{"formula": "α-quartz silicon(IV) oxide", "case": "Zr atom occupying a Si lattice site complexed with a Hf atom occupying a Si lattice site, charge +1, spin 1/2, about C1 symmetry, nucleus: Si with 4 O at 1.61 Å, 4.21 Å from the atom with the most spin", "xc": "HSE", "remark": "the isotropic part lacks core polarization", "²⁹Si a_iso [MHz]": -0.73, "silicon-29 dipolar hyperfine coupling constant (A∥ − A_iso)/2 [MHz]": -0.26}
{"formula": "monoclinic HfO2", "sg": "P21/c", "case": "Nb on Hf's site next to interstitial F, in its lowest form at each charge", "xc": "DD-r2SCAN", "remark": "not checked against measurements", "relaxation volume in charge state +1 with the Fermi level at the valence band maximum [Å^3]": -3.9, "V_rel (q = +1, EF = CBM) [Å^3]": -2.7}